Calculated properties

| formula | symmetry | system | functional | result |
|---|---|---|---|---|
| MoCrSi2 | P21 | under biaxial strain of -1.6% in the (001) plane | MACE-MPA-0 (machine-learned potential) | elastic strain energy 8.065 meV atom⁻¹; average of the two in-plane principal stresses (tension taken as positive) -5.903 GPa |
| BaSrTi2O6 | P4mm | +0.8% biaxial strain in the (001) plane | PET-MAD-S 1.6+D3(BJ) (machine-learned potential) | elastic strain energy 1.599 meV atom⁻¹; average of the two in-plane principal stresses (tension taken as positive) 2.572 GPa |
| Ti3Nb3Al2C4 | P-3m1 | under biaxial strain of -1.5% in the (10-10) plane | SevenNet-l3i5 (machine-learned potential) | elastic strain energy 6.114 meV atom⁻¹; average of the two in-plane principal stresses (tension taken as positive) -4.976 GPa |
| Li2TaNbO6 | R3 | ε_[0001] = -0.8%, uniaxial | PET-OMat-S+D3(BJ) (machine-learned potential) | elastic strain energy 0.414 meV atom⁻¹; axial stress under uniaxial loading (tensile positive) -1.585 GPa |
| RhCo | P-3m1 | ε_[11-20] = -0.5%, uniaxial | SevenNet-0 (machine-learned potential) | elastic strain energy 0.186 meV atom⁻¹; axial stress under uniaxial loading (tensile positive) -0.966 GPa |
| GaAlN2 | P3m1 | +2.25% biaxial strain in the (0001) plane | DFT-PBE | elastic strain energy 14.13 meV atom⁻¹; average of the two in-plane principal stresses (tension taken as positive) 8.804 GPa |
| InGa2P3 | P3m1 | +1.5% biaxial strain in the (0001) plane, other dimensions held | PET-OMAD-S (machine-learned potential) | elastic strain energy 5.177 meV atom⁻¹; average of the two in-plane principal stresses (tension taken as positive) 2.465 GPa |
| Ir4Cd | R-3m | under biaxial strain of -0.75% in the (0001) plane | PET-OMat-S (machine-learned potential) | elastic strain energy 3.004 meV atom⁻¹; average of the two in-plane principal stresses (tension taken as positive) -4.241 GPa |
| CuGaS2 | P3m1 | -3% biaxial strain in the (0001) plane | DFT-PBEsol | elastic strain energy 18.08 meV atom⁻¹ |
| ZnSnO3 (zinc tin trioxide) | C2/m | ε_[010] = +3.6%, uniaxial | rigid-ion Morse (force field) | elastic strain energy 10.82 meV atom⁻¹; axial stress under uniaxial loading (tensile positive) 7.819 GPa |
| ferruccite (sodium fluoborate) | Cmcm | +1% equibiaxial strain in (100), other strain components zero | RPBE | elastic strain energy 0.455 meV atom⁻¹; average of the two in-plane principal stresses (tension taken as positive) 0.510 GPa |
| Mo6GaAs | Pm-3 | +2% biaxial strain in the (001) plane, other dimensions held | PET-MAD-S 1.6 (machine-learned potential) | elastic strain energy 17.68 meV atom⁻¹; average of the two in-plane principal stresses (tension taken as positive) 9.534 GPa |